Computed values

Task: estimate the DFT (LDA) result for As substituting for N (site 2 of 4) in C3N4Zr7 (Cm) (1-in-12 replacement).
Answer: DOS within ~0.4 eV of EF 0.266 states/eV per atom

Task: estimate the DFT-PBEsol result for P substituting for Si (site 4 of 5) in C7Si5 (Pmm2) (1-in-20 replacement).
Answer: DOS within ~0.4 eV of EF 0.113 states/eV per atom

Q: What does PET-OMat-S (machine-learned potential) give for neutral Al on the Ga site (site 2 of 2) in AlAs4Ga3 (Pmm2) (supercell size: 32 atoms, reference: pure elements)?
A: The E_f is -0.29 eV.

Q: What does DFT-r2SCAN give for the (10-10) facet of Au2In3PtY3 (P-62m) (6.6 Å slab)?
A: The surface formation energy is 1.40 J/m^2.

Task: estimate the DFT-HSE06 result for In substituting for Hg in CdHgS3Zn (P21) (1-in-6 replacement) (remark: doubtful: it includes the strain energy of another functional's geometry).
Answer: substitution energy E_sub 0.19 eV

Q: What does mBEEF give for V substituting for S in RbCrS2O8 (P-3) (1 in 6)?
A: The net spin magnetic moment per cell is 8 μB and the largest local spin magnetic moment μ_spin is 2.686 μB.

Q: What does DFT-r2SCAN give for the (11-20) surface of Rh3NiAl6 (P3m1) (6.2 Å film)?
A: The vacuum work function is 4.70 eV.

Task: estimate the r2SCAN+SOC result for CuPdTe4 (P2/m).
Answer: DOS within ~0.4 eV of EF 0.512 states/eV per atom

Q: What does DFT-HSE06 give for CCaGe2Mo2 (P4/mmm)?
A: The DOS within ~0.4 eV of EF is 0.293 states/eV per atom.

Q: What does DFT-r2SCAN give for the (101) surface of Ba5CaMg4 (P4/mmm) (12.6 Å film) (remark: doubtful)?
A: The DOS within ~0.2 eV of EF is 1.177 states/eV per atom.

Task: estimate the DFT-HSE06 result for P substituting for As in Zr3CAs (Cmcm) (1 in 6).
Answer: substitution energy E_sub -0.31 eV

Q: What does rVV10 give for neutral Li at an interstitial site in PtSe4Zr (C2/m) (supercell size: 36 atoms, reference: pure elements)?
A: The E_f is -1.42 eV.

Q: What does DFT-r2SCAN give for vanadium substituting for Ni (8-fold site) in Ni5Si3 (P63/mcm) (1-in-20 replacement)?
A: The substitution energy E_sub is 0.63 eV.

Q: What does DFT-HSE06 give for O4Pb2V (I4/mmm)?
A: The net magnetic moment μ is 0.14 Bohr magnetons per atom.

Task: estimate the MACE-MPA-0 (machine-learned potential) result for GeLu2O7Sn (Imma).
Answer: V/N 11.8 Å³ per atom

Q: What does DFT-r2SCAN give for In substituting for Pb (next to 6 Te) in Pb3Sn3SeTe5 (P2/m) (1 in 6)?
A: The substitution energy E_sub is 0.40 eV.

Task: estimate the r2SCAN+rVV10+SOC result for P substituting for S in In3SSe2 (C2/m) (1-in-6 replacement) (remark: doubtful: it includes the strain energy of another functional's geometry).
Answer: substitution energy E_sub 2.21 eV

Q: What does DFT-PBEsol give for a neutral P vacancy (site 4 of 4) in In7GaP6Sb2 (Cm) (32-atom cell)?
A: The calculated E_LUMO − E_HOMO is 0.000 eV.

Task: estimate the DFT-r2SCAN result for a (001) thin film of Ga3Mg2Pd2 (approximately 12 Å thick, indexed in the ordered unit cell, with In on the outermost Ga sites).
Answer: DOS within ~0.2 eV of EF 0.451 states/eV per atom

Task: estimate the r2SCAN+SOC result for neutral Ge on the Ga site (site 3 of 3) in Ga4Ge3Sr2Zn (P-4m2) (calculated in a cell of 30 atoms).
Answer: DOS within ~0.4 eV of EF 0.256 states/eV per atom

Task: estimate the vdW-DF-cx result for Ir2TaTi5 (P-4m2).
Answer: DOS within ~0.4 eV of EF 1.177 states/eV per atom

Task: estimate the DFT-r2SCAN result for Cu substituting for Ni in hexagonal perovskite barium nickelate (1-in-6 replacement).
Answer: net spin magnetic moment per cell 1 μB and largest local spin magnetic moment μ_spin 0.447 μB

Task: estimate the MGGAC result for the (001) surface of Tl2CdGeS4 (I-42m) (16.2 Å film) (remark: doubtful).
Answer: vacuum work function 5.68 eV

Q: What does DFT-HSE06 give for a (010) thin film of Mo2Nb3Ru (thickness ≈ 14 Å, indexed as {110} in the underlying cubic cell, Ag substituted for the outermost Ru)?
A: The DOS within ~0.2 eV of EF is 0.475 states/eV per atom.

Task: estimate the DFT-r2SCAN result for the (10-10) surface of SrMgSe2 (R-3m) (9.5 Å film) (remark: doubtful: the cells may differ in a second way, such as a distortion that only some of them made, so their differences needn't come from the stated change).
Answer: valence band maximum below the vacuum level 4.47 eV

Q: What does PBEsol+DMFT give for LiRhSnZr (F-43m)?
A: The calculated band-gap energy is 1.31 eV.

Q: What does DFT-HSE06 give for the (100) facet of CoFeMnNi (I-4m2) (5.2 Å slab)?
A: The vacuum work function is 4.24 eV.

Q: What does DFT-PBEsol give for P substituting for N in Hf2InN (R-3m) (1-in-7 replacement)?
A: The substitution energy E_sub is 2.13 eV.

Q: What does DFT-PBEsol give for Li3NaNpO5 (Cm)?
A: The mass density is 5.636 g/cm3, the average nearest-neighbor distance ⟨dNN⟩ is 2.051 Å, the lattice parameter a is 9.711 Å, the b-axis length is 4.439 Å, the c-axis lattice parameter is 6.845 Å and the interaxial angle β in the conventional cell is 133.9 °.

Task: estimate the DFT-PBEsol result for a neutral Ga vacancy (site 2 of 2) in AlAs7Ga6 (R3) (supercell size: 42 atoms, reference: pure elements) (remark: doubtful).
Answer: E_f 3.08 eV

Task: estimate the SG4 result for the (001) surface of TaNiB (Cmcm) (6.1 Å film) (remark: doubtful).
Answer: DOS within ~0.2 eV of EF 0.767 states/eV per atom

Task: estimate the SevenNet-l3i5 (machine-learned potential) result for CsPbInCl6 (P312).
Answer: ΔEf -1.40 eV/atom